formula, symmetry, functional, formation energy [eV/atom]
Lu₂CI₂, P3̄m1, r2SCAN+rVV10, -1.17